DFT results

Compound	Space group	Functional	Electronic DOS in a window of about ±0.4 eV centered on the Fermi energy [states/eV per atom]
Ta4GeP3	C2	r²SCAN+SOC	0.420
Y3PdAg2	C2/m	AM05	0.741